According to r²SCAN+SOC, orthorhombic ordered ZrNbAl0.5Ga0.5 in Cmcm, orthorhombic has an average volume per atom of 19.2 A^3/atom.
According to r2SCAN, rhombohedral Ga4Al3P3Sb4 in R3m, rhombohedral (shear strain of +6.75% between the [0001] and [1-100] directions) (remark: doubtful: the gap is so narrow that the bands may be crossed or inverted) has a theoretical Eg of 0.03 eV.
At the PET-MAD-S 1.6 (machine-learned potential) level, tetragonal InGa2P2As in I-4m2, tetragonal (under 0.5 GPa) (remark: without LO-TO splitting) shows a highest optical phonon frequency at Γ of 346 cm⁻¹.
According to r2SCAN, tetragonal Sr4AsBiO in I4mm, tetragonal (remark: doubtful: two programs disagree under PBEsol) has an average high-frequency dielectric constant of 7.353 and an orientationally averaged refractive index in the long-wavelength limit of 2.712.